Simulation summary

crystal  symmetry  case  functional  remark  result
coherent rutile TiO2/GeO2 multilayer with periodic (001) stacking  -  1 and 1 cation planes in turn, stress-free, space group Cmmm, the ideal rutile cell's axes a ≤ b  LDA  the same calculation in r2SCAN+rVV10 missed its lab check; undoped rutile TiO2 comes out much too soft  soft-mode frequency along a 248 cm-1; soft-mode frequency along b 248 cm-1; soft-mode frequency along c 122 cm-1; soft-mode share of the ionic permittivity along a 0.52; soft-mode share of the ionic permittivity along b 0.52; soft-mode share of the ionic permittivity along c 0.77
the third transition state in the aqueous cleavage of the Si-O bond of Si(CH2SiH3)(OH)2-OSiH3 (a cluster model of a low-k film or a silane's monolayer) by H3PO4  -  3 further explicit waters, etchant at 1 mol/L, associative path; at this point: Si-O breaks and 2 H transfers  B3LYP-D4/C-PCM  -  Si-O distance (bond to the leaving group) 2.032 Å; magnitude of the imaginary frequency 686 cm-1
polar o-Hf0.5Zr0.5O2 with 6.25% of the cations replaced by Y and 1.56% of the O sites left vacant as compensation  -  (001)-oriented film at -2% epitaxial strain, biaxial, one Hf15Zr15Y2O63 special quasirandom structure, uniform switching through the t-phase  r²SCAN  the same calculation in r2SCAN+rVV10 missed its lab check; real films switch at far lower fields  intrinsic coercive field from the path's steepest slope (forward) 10.6 MV/cm; intrinsic coercive field from the path's steepest slope (backward) 7.5 MV/cm
gas-phase reaction BMe2(OH) → BMe(OH) + Me  -  -  r²SCAN-D4//PBE0-D3(BJ)  not checked against measurements  bond dissociation enthalpy at 298 K 399.9 kJ/mol
gas-phase dissociative electron attachment e⁻ + InEt(hmds) → InEt + hmds⁻  -  hmds: bis(trimethylsilyl)amido  ωB97M-V//ωB97X-D3(BJ)  not checked against measurements  thermochemical threshold energy at 0 K -0.48 eV
the gas-phase reaction ZnEtCl → ZnCl + Et  -  -  r²SCAN-D4//PBE0-D3(BJ)  the same calculation in ωB97M-V missed its lab check  bond dissociation enthalpy at 298 K 267.0 kJ/mol
elementary step CHNH* → CH* + NH* on Al-terminated γ-phase TiAl(110)  -  -  harmonic transition-state theory on optB88-vdW//rev-vdW-DF2  the same calculation in rev-vdW-DF2 missed its lab check on barriers  log10 of the forward rate constant in s⁻¹ (200 °C) 10.1; log10 of the forward rate constant in s⁻¹ (300 °C) 10.7; log10 of the forward rate constant in s⁻¹ (400 °C) 11.1; log10 of the backward rate constant in s⁻¹ (300 °C, per site at unit coverages) -2.6
gas-phase dissociative electron attachment e⁻ + Zr(NCO)(OMe)3 → Zr(OMe)3⁻ + NCO  -  -  PBE0-D3(BJ)//ωB97X-D3(BJ)  not checked against measurements  thermochemical threshold energy at 0 K 4.97 eV
interstitial O in amorphous In-Ga-Zn oxide (In:Ga:Zn = 1:4:1)  -  at a site where it rests at charge 0 as a peroxide ion, with O bonded to In at 2.17 Å, In at 2.23 Å, and O bonded to Ga at 1.93 Å, Ga at 2.02 Å  r²SCAN  a learned potential made the glass; not checked against measurements, and a related check on crystals missed; one site in one model  transition level above valence band (0/-2) 0.78 eV
β-Si3N4  -  interstitial H, net spin moment: 1 μB for charge 0, 0 μB for charge -1, metastable defect configuration for charge 0  HSE  one charge is never the lowest (negative U); such values missed their lab check  relaxation energy (charge 0, from the geometry of charge -1) 1.42 eV; Huang Rhys factor (charge 0, from the geometry of charge -1) 21; effective phonon energy (charge 0, along the 0/-1 configuration coordinate) 63 meV; relaxation energy (charge -1, from the geometry of charge 0) 1.79 eV; Huang Rhys factor (charge -1, from the geometry of charge 0) 21; effective phonon energy (charge -1, along the 0/-1 configuration coordinate) 81 meV
SiO2 (amorphous, Si-CH3 coverage 4.1 nm⁻²)  -  C atom (bonded to 3 H and C; C-C 1.51 Å) of intact adsorbed AlMe2(OiPr), adsorbate coverage of 0.69 per nm²  PBEsol ΔSCF on r²SCAN+rVV10 geometries  its lab check passed, but had no case like this; one small patch, and a learned potential made the glass  core-level C 1s binding energy (from the vacuum level of the adsorbate-free surface, calibrated to one measured line) 290.11 eV
Ta  Im-3m  under uniaxial tension along [110], all other stress components relaxed  r²SCAN  not checked against measurements; in r2SCAN an instability sets in before the peak  engineering tensile strain at the peak stress 35 %
bare NiAl(110)  -  surface Ni atom (bonded to 6 Al and 4 Ni, and to I of the adsorbate; level with the adsorbate-free surface's top heavy atom) beside intact adsorbed SiI4, coverage 1.08 per nm²  r²SCAN on r²SCAN+rVV10 geometries  at best metastable, as a reacted form is lower  Bader charge of Ni (ground state) -1.40 e; Bader charge of Ni (with the core hole, counting its charge) -0.59 e
non-crystalline In–Ga–Zn oxide with [In]:[Ga]:[Zn] = 2:1:3  -  Zn atom (bonded to 5 O; 2.94 Å from the defect) at an O vacancy (charge +2; the missing O was bonded to 2 In, 1 Ga and 1 Zn; nearest metals In at 2.4 Å, In at 2.5 Å, Zn at 2.6 Å, Ga at 2.8 Å and Zn at 2.9 Å)  HSE06 on r²SCAN geometries  such values missed their lab check; a learned potential made the glass  quadrupole coupling C_Q of ⁶⁷Zn 12.7 MHz
InN  P6_3mc  deformation-type intrinsic stacking fault (I2) on (0001), εzz = +3% (z ∥ plane normal), enthalpy at the corresponding fixed σzz, repeat distance 47 Å  HSE06 on r²SCAN geometries  not checked against measurements  calculated band gap narrowing 0.050 eV; valence band edge relative to the perfect crystal's 0.026 eV; conduction band edge relative to the perfect crystal's -0.024 eV; calculated band gap without the fault 0.480 eV
amorphous Ga-Zn oxide (Ga:Zn = 1:2)  -  O atom (bonded to 1 Ga and 2 Zn; 2.87 Å from the defect) at interstitial H (charge +1; as a hydroxyl; nearest metals Ga at 2.4 Å, Zn at 2.5 Å, Zn at 2.6 Å, Ga at 2.8 Å and Zn at 3.1 Å)  r²SCAN  such values missed their lab check; a learned potential made the glass; the sign means little, as η is near 1  quadrupole coupling C_Q of ¹⁷O -2.90 MHz; field-gradient asymmetry η 0.90
the reaction Ni(CH3C(O)CHC(CH2)O)* → Ni* + CH3C(O)CHC(CH2)O* on Ni/Si-terminated NiSi(111)  -  -  r²SCAN+rVV10//rev-vdW-DF2  this method puts whole depositions too far uphill  reaction energy (each species adsorbed separately) -0.64 eV
Al-terminated P6/mmm-Zr4Al3(0001) surface, atomically flat and clean  -  primitive in-plane cell  r²SCAN + Boltzmann transport  this method missed its lab check on pure metals  diffuseness 1 - p of electron scattering (share of drift momentum lost, 0 if specular) 0.180; added resistivity times thickness per surface of a thick film 4.98 μΩ cm nm; diffuseness 1 - p of electron scattering (share of drift momentum lost, 0 if specular) (before relaxation) 0.082; added resistivity times thickness per surface of a thick film (if it were fully diffuse) 27.67 μΩ cm nm
cleavage of the SiF(OSiH3)–F bond in gas-phase SiF2(OSiH3)  -  -  PBE0-D3(BJ)//ωB97X-D3(BJ)  not checked against measurements  bond dissociation energy at 0 K 4.57 eV
V_O defect in amorphous Ga-Zn oxide, Ga/Zn = 5/1  -  number of atoms: 174, sample index: 3  HSE06 + transition-state theory with r²SCAN prefactors  a learned potential made the glass; not checked against measurements; corrected for the glass's own relaxation  activation energy of the defect's diffusivity (charge +2, 100 to 400 °C) 1.54 eV; log10 of the diffusivity's Arrhenius prefactor in cm²/s (charge +2, 100 to 400 °C) -1.3
amorphous Ga-Zn oxide (Ga:Zn = 1:5)  -  O atom (bonded to 2 Ga and 2 Zn; 3.23 Å from the defect) at an O vacancy holding one H (charge -1; as H on metal; the missing O was bonded to 4 Zn; nearest metals Zn at 1.4 Å, Zn at 1.6 Å, Zn at 1.8 Å, Zn at 2.2 Å and Zn at 3.6 Å)  r²SCAN  such values missed their lab check; a learned potential made the glass; metals trap two of the electrons, and in HSE06 such forms are almost never as stable as charge +1  quadrupole coupling C_Q of ¹⁷O 2.30 MHz; field-gradient asymmetry η 0.86
the reaction Rh(C2H4)2(Cp)* → Rh(cyclo[CCHCHCHCH])(C2H4)2* + H* on Rh(111) precovered with 1.9 (Cp) per nm²  -  1.57 nm² cell  harmonic transition-state theory on RPBE//rev-vdW-DF2  any barrier to entering the layer is left out; may be too fast, as any rise to the separated fragments isn't counted  log10 of the reaction probability per collision from the gas (300 °C, if the layer doesn't block it) -15.5
gaseous V(NEtMe)3  -  name: tris(ethylmethylamido)vanadium  B2GP-PLYP-D3(BJ)//ωB97X-D3(BJ)  not checked against measurements  vertical ionization energy 6.76 eV; adiabatic electron affinity 0.54 eV; anion vertical detachment energy 1.02 eV
Br-transfer step from adsorbed BHBr to the Mo(321) surface, BHBr* → BH* + Br*  -  -  harmonic transition-state theory on optB88-vdW//rev-vdW-DF2  the same calculation in rev-vdW-DF2 missed its lab check on barriers  log10 of the forward rate constant in s⁻¹ (200 °C) 11.4; log10 of the forward rate constant in s⁻¹ (300 °C) 11.6; log10 of the forward rate constant in s⁻¹ (400 °C) 11.8; log10 of the backward rate constant in s⁻¹ (300 °C, per site at unit coverages) -3.0